| crystal | system | functional | remark | result |
|---|---|---|---|---|
| Si(100)-(2×1) surface with every surface dimer terminated by one H per atom | etch step (*Ge)(*Si)(*SiH)SiF + HF(g) + H2O(g) → (*Ge)(*Si)SiF2 + *SiH2 + H2O(g) (HF breaking the Si-Si dimer bond, with H2O as the proton's relay; Ge in place of one of the site's Si neighbours), A = 1.18 nm² per surface cell | r²SCAN+rVV10 | not checked against measurements | co-adsorption energy of both molecules before reaction (negative if bound) -0.83 eV; reaction energy (from the separated reactants to the separated products) -1.59 eV; reaction energy (from the separated reactants to the adsorbed products, before desorption) -1.82 eV; desorption energy of the gaseous product 0.23 eV |
| H-terminated Ge(110) (one H per surface Ge atom) | etch step (*Ge)(*GeH)2GeH + HF(g) + HF(g) → (*Ge)(*GeH)2GeF + HF(g) + H2(g) (HF replacing H, with a second HF as the proton's relay), 1.36 nm² slab model | RPBE//r²SCAN+rVV10 | not checked against measurements | co-adsorption energy of both molecules before reaction (negative if bound) -0.18 eV; reaction energy (from the separated reactants to the separated products) -0.34 eV; reaction energy (from the separated reactants to the adsorbed products, before desorption) -0.54 eV; desorption energy of both gaseous products 0.20 eV |
| amorphous Si2N2O with 1.7 NH2, 3.4 OH and 3.4 NH per nm² | etch step (*NH)2(*O)SiF + HF(g) + H2O(g) → (*NH)2SiF2 + *OH + H2O(g) (HF breaking the Si-O back bond, with H2O as the proton's relay), at the Si that starts bonded to F at 1.59, O at 1.64, N at 1.69 and N at 1.71 Å, whose 1.64 Å bond breaks, 1.18 nm² cell | rev-vdW-DF2//r²SCAN+rVV10 | not checked against measurements; one patch of a glass that a learned potential made; one site of one small amorphous model; the surface is metastable, as it has a lower form | co-adsorption energy of both molecules before reaction (negative if bound) -1.16 eV |
| amorphous HfO2 with 6.7 F/nm² | etch step *HfF5 + *O + HF(g) + H2O(g) → *HfF5-F + *O-H + H2O(g) (HF splitting its H-F bond over HfF5 and O, with H2O as the proton's relay), at a site where one Hf atom starts bonded to F at 1.89, F at 2.06, F at 2.09, F at 2.15, F at 2.16, O at 1.96 Å, 1.19 nm² cell | rev-vdW-DF2//r²SCAN+rVV10 | not checked against measurements; one patch of a glass that a learned potential made; one site of one small amorphous model; the surface is metastable, as it has a lower form | co-adsorption energy of both molecules before reaction (negative if bound) -1.73 eV; reaction energy (from the separated reactants to the separated products) -0.44 eV; reaction energy (from the separated reactants to the separated products, at the best site found) -0.67 eV; reaction energy (from the separated reactants to the adsorbed products, before desorption) -1.39 eV |
| Si0.5Ge0.5(100) 2×1 with a single H bonded to each dimer atom | etch step (*Ge)2(*SiH)GeH + H2O(g) + H2O(g) → (*Ge)2(*SiH)Ge(OH) + H2(g) + H2O(g) (H2O replacing H, with a second H2O as the proton's relay), A = 1.22 nm² per surface cell | rev-vdW-DF2//r²SCAN+rVV10 | not checked against measurements; one random arrangement of the alloy | co-adsorption energy of both molecules before reaction (negative if bound) -0.54 eV; reaction energy (from the separated reactants to the separated products) -0.03 eV; reaction energy (from the separated reactants to the adsorbed products, before desorption) -0.55 eV; desorption energy of both gaseous products 0.51 eV |
| hydroxylated (101) surface of α-cristobalite SiO2, 4.9 OH nm⁻², all single silanols | reaction O-Si(SiCl3)Cl2* + H2O + H2O → O-Si(SiCl3)Cl(OH)* + HCl + H2O (co-reactant's ligand exchange; following O-H* + Si2Cl6 → O-Si(SiCl3)Cl2* + HCl; the grafted Si is bonded to one O of the surface; SiCl3 = trichlorosilyl), lateral cell area of 1.63 nm² | rev-vdW-DF2//r²SCAN+rVV10 | not checked against measurements | co-adsorption energy of both molecules before reaction (negative if bound) -1.12 eV; reaction energy (from the separated reactants to the separated products) 0.07 eV; reaction energy (from the separated reactants to the separated products, at the best site found) -0.26 eV; reaction energy (from the separated reactants to the adsorbed products, before desorption) -0.68 eV; desorption energy of both gaseous products 0.74 eV |
| amorphous Si3N4 surface with 4.3 F/nm² and 4.3 NH/nm² | etch step (*N)2SiF2 + HF(g) + NH3(g) → (*N)SiF3 + *NH + NH3(g) (HF breaking the Si-N back bond, with NH3 as the proton's relay; once the site has reacted with 1 HF), reacting Si: initial d(Si-F) = 1.58, 1.58 Å, d(Si-N) = 1.72, 1.74 Å, 1.72 Å bond broken, 1.16 nm² supercell | HSE06-D3(BJ)//r²SCAN+rVV10 | not checked against measurements; a lower adsorbed state, with the proton already passed, may exist; one patch of a glass that a learned potential made; one site of one small amorphous model; the surface is metastable, as it has a lower form | co-adsorption energy of both molecules before reaction (negative if bound) -1.22 eV |
| InP(100)-(2×2), ending in P dimers with one H each | etch step *In + *PH + HCl(g) + H2O(g) → *In-Cl + *PH-H + H2O(g) (HCl splitting its H-Cl bond over In and PH, with H2O as the proton's relay), A = 1.39 nm² per surface cell | RPBE//r²SCAN+rVV10 | not checked against measurements | co-adsorption energy of both molecules before reaction (negative if bound) -0.17 eV; reaction energy (from the separated reactants to the separated products) -0.73 eV; reaction energy (from the separated reactants to the adsorbed products, before desorption) -0.74 eV; desorption energy of the gaseous product 0.01 eV |
| (0001)-oriented 4H-SiC in which every outermost silicon atom carries one hydrogen atom | etch step (*C)3SiH + HF(g) + H2O(g) → (*C)3SiF + H2(g) + H2O(g) (HF replacing H, with H2O as the proton's relay), 0.98 nm² slab model | HSE06-D3(BJ)//r²SCAN+rVV10 with a CCSD(T) cluster correction | not checked against measurements; on the hexagonally stacked one of this polytype's two terraces | co-adsorption energy of both molecules before reaction (negative if bound) -0.57 eV; reaction energy (from the separated reactants to the separated products) -1.28 eV; reaction energy (from the separated reactants to the adsorbed products, before desorption) -1.52 eV; desorption energy of both gaseous products 0.24 eV |
| hydroxylated monoclinic ZrO2 (-111) slab, 4.5 bridging OH per nm² | etch step *Zr + *OH + HF(g) + HF(g) → *Zr-F + HF(g) + H2O(g) (HF turning OH into H2O, with a second HF as the proton's relay), A = 1.33 nm² per surface cell | rev-vdW-DF2//r²SCAN+rVV10 | not checked against measurements | co-adsorption energy of both molecules before reaction (negative if bound) -1.71 eV; reaction energy (from the separated reactants to the separated products) -0.51 eV; reaction energy (from the separated reactants to the adsorbed products, before desorption) -2.28 eV; desorption energy of both gaseous products 1.77 eV |
| fluorinated rutile TiO2(110), with 5.2 terminal F and 5.2 bridging F per nm² | etch step *TiF + *O + HF(g) + HF(g) → *TiF-F + *O-H + HF(g) (HF splitting its H-F bond over TiF and O, with a second HF as the proton's relay), 1.15 nm² cell | RPBE//r²SCAN+rVV10 | not checked against measurements; sensitive to the slab's thickness; the surface is metastable, as it has a lower form | co-adsorption energy of both molecules before reaction (negative if bound) -0.06 eV; reaction energy (from the separated reactants to the separated products) 0.96 eV; reaction energy (from the separated reactants to the adsorbed products, before desorption) 0.95 eV |
| AlN(0001) with 0.75 ML NH2 and 0.25 ML NH3 on the top-layer Al sites | etch step *Al + *NH2 + HF(g) + HF(g) → *Al-F + HF(g) + NH3(g) (HF turning NH2 into NH3, with a second HF as the proton's relay), 1.00 nm² slab model | RPBE//r²SCAN+rVV10 | not checked against measurements; the polar slab has an unscreened field | co-adsorption energy of both molecules before reaction (negative if bound) -0.13 eV; reaction energy (from the separated reactants to the separated products) -1.94 eV; reaction energy (from the separated reactants to the adsorbed products, before desorption) 0.68 eV |